Simulation summary

At the PET-OMat-S (machine-learned potential) level, ZrTiGeSi3 (C2) shows a polycrystalline shear modulus in the Voigt-Reuss-Hill approximation of 86.63 GPa, a VRH-averaged elastic modulus E of 209.7 GPa, a Poisson's ratio (Hill) of 0.210, a longitudinal sound velocity v_l (polycrystalline) of 6.789 km/s, a S-wave velocity of the polycrystalline material of 4.113 km/s and a Debye temperature from elastic wave velocities of 537.1 K.

At the PET-OMAD-S (machine-learned potential) level, Ag2Pb2S3 (#12) shows a polycrystalline shear modulus in the Voigt-Reuss-Hill approximation of 15.47 GPa, a VRH-averaged elastic modulus E of 40.50 GPa, a Poisson's ratio (Hill) of 0.309, a longitudinal sound velocity v_l (polycrystalline) of 2.780 km/s, a S-wave velocity of the polycrystalline material of 1.460 km/s and a Debye temperature from elastic wave velocities of 169.1 K.

At the PET-MAD-S 1.6 (machine-learned potential) level, LiBa2AgP2 (P-6m2) shows a polycrystalline shear modulus in the Voigt-Reuss-Hill approximation of 33.63 GPa, a VRH-averaged elastic modulus E of 81.45 GPa, an elastic tensor component C11 of 100.5 GPa, an elastic tensor component C12 of 23.47 GPa, an elastic tensor component C13 of 24.78 GPa and an elastic tensor component C33 of 78.14 GPa.

At the MACE-MPA-0 (machine-learned potential) level, CuMg2As2O8 (#2) shows a polycrystalline shear modulus in the Voigt-Reuss-Hill approximation of 37.95 GPa, a VRH-averaged elastic modulus E of 96.34 GPa, a Poisson's ratio (Hill) of 0.269, a longitudinal sound velocity v_l (polycrystalline) of 5.531 km/s, a S-wave velocity of the polycrystalline material of 3.108 km/s and a Debye temperature from elastic wave velocities of 441.6 K.

At the PET-OMat-S (machine-learned potential) level, BaZnS2 (#166) shows a polycrystalline shear modulus in the Voigt-Reuss-Hill approximation of 5.04 GPa, a VRH-averaged elastic modulus E of 14.17 GPa, an elastic tensor component C11 of 31.05 GPa, an elastic tensor component C12 of 16.68 GPa, an elastic tensor component C13 of 21.89 GPa and an elastic tensor component C33 of 60.11 GPa.

At the PET-OMat-S (machine-learned potential) level, Sr2CaO3 (#164) shows a polycrystalline shear modulus in the Voigt-Reuss-Hill approximation of 58.17 GPa, a VRH-averaged elastic modulus E of 143.2 GPa, an elastic tensor component C11 of 163.3 GPa, an elastic tensor component C12 of 51.39 GPa, an elastic tensor component C13 of 49.90 GPa and an elastic tensor component C33 of 170.3 GPa.

According to PET-OMat-S (machine-learned potential), TiMnRhSi (#216) has a polycrystalline shear modulus in the Voigt-Reuss-Hill approximation of 118.1 GPa, a VRH-averaged elastic modulus E of 297.2 GPa, an elastic tensor component C11 of 382.4 GPa, an elastic tensor component C12 of 115.7 GPa, an elastic tensor component C44 of 109.0 GPa and a Poisson's ratio (Hill) of 0.258.

At the PET-MAD-S 1.6 (machine-learned potential) level, CuAgGeS2Te (#8) shows a polycrystalline shear modulus in the Voigt-Reuss-Hill approximation of 19.32 GPa, a VRH-averaged elastic modulus E of 52.04 GPa, a Poisson's ratio (Hill) of 0.347, a longitudinal sound velocity v_l (polycrystalline) of 3.964 km/s, a S-wave velocity of the polycrystalline material of 1.919 km/s and a Debye temperature from elastic wave velocities of 225.8 K.

According to PET-MAD-S 1.6 (machine-learned potential), ordered Ge0.7Sn0.3 (#44) has a polycrystalline shear modulus in the Voigt-Reuss-Hill approximation of 28.19 GPa, a VRH-averaged elastic modulus E of 71.82 GPa, a Poisson's ratio (Hill) of 0.274, an empirically predicted hardness H_V of 4.257 GPa, a longitudinal sound velocity v_l (polycrystalline) of 4.096 km/s and a S-wave velocity of the polycrystalline material of 2.286 km/s.

At the DFT-PBEsol level, Hg2MoWO8 (#5) shows a polycrystalline shear modulus in the Voigt-Reuss-Hill approximation of 32.86 GPa, a VRH-averaged elastic modulus E of 85.61 GPa, a highest zone-center phonon frequency of the computed cell of 913.9 cm-1, a HgWO4–HgMoO4 mixing energy (C2/c endmembers as reference) of -0.513 meV atom⁻¹, a Poisson's ratio (Hill) of 0.303 and a longitudinal sound velocity v_l (polycrystalline) of 3.752 km/s.

At the PET-OMat-S+D3(BJ) (machine-learned potential) level, CsBaSb (P4/nmm) shows a polycrystalline shear modulus in the Voigt-Reuss-Hill approximation of 5.87 GPa, a VRH-averaged elastic modulus E of 15.31 GPa, an elastic tensor component C11 of 21.55 GPa, an elastic tensor component C12 of 5.40 GPa, an elastic tensor component C13 of 9.84 GPa and an elastic tensor component C33 of 26.67 GPa.

At the PET-OMat-S (machine-learned potential) level, WTi2SiC4 (P3m1) shows a polycrystalline shear modulus in the Voigt-Reuss-Hill approximation of 60.64 GPa, a VRH-averaged elastic modulus E of 163.6 GPa, an elastic tensor component C11 of 269.7 GPa, an elastic tensor component C12 of 116.6 GPa, an elastic tensor component C13 of 143.4 GPa and an elastic tensor component C33 of 282.3 GPa.